Calculated properties

adlayer of iPr-amd on Al-terminated Ni2Al3(10-11), 1.93 nm² cell, iPr-amd: N,N'-diisopropylacetamidinate | RPBE//rev-vdW-DF2 (remark: not checked against measurements; a forced packing, past saturation) | adsorbate formation energy, averaged over all adsorbates at 2.6/nm², with respect to CH4(g), NH3(g) and H2(g) 9.87 eV